NaLaNiWO6 (space group #11), (100) facet, terminated by 2 O, with O and Na beneath, from the bulk band edges
functional: HSE06
IP: 7.07 eV

Ba2V2O7 (space group #12), (110) facet, O-terminated, with O and Ba beneath, from the bulk band edges
functional: HSE06
IP: 6.76 eV

SrVHTeO6 (space group P21/c), (100) surface, ending in SrHO over O, from the bulk band edges
functional: HSE06
IP: 7.11 eV

ordered CuAlSe0.5S1.5 (space group #5), (110) facet, Cu-terminated, with S and Cu beneath, from the bulk band edges
functional: HSE06
IP: 6.05 eV

MgZn3Se4 (space group I-42m), (110) surface, ending in MgZnSe2 over Zn2Se2, from the bulk band edges
functional: HSE06
IP: 6.33 eV

CaCd2P2 (space group P-3m1), (10-10) surface, ending in half a plane of Ca over CdP, from the bulk band edges
functional: r2SCAN
IP: 3.28 eV

stillwellite-type CaBPO5, (01-12) facet, BO2-terminated, with O beneath, from the bulk band edges
functional: HSE06
IP: 9.25 eV

K4W2OCl10 (space group #139), (114) facet, terminated by OCl2 (out of OCl4), with Cl beneath, from the bulk band edges
functional: HSE06
IP: 5.70 eV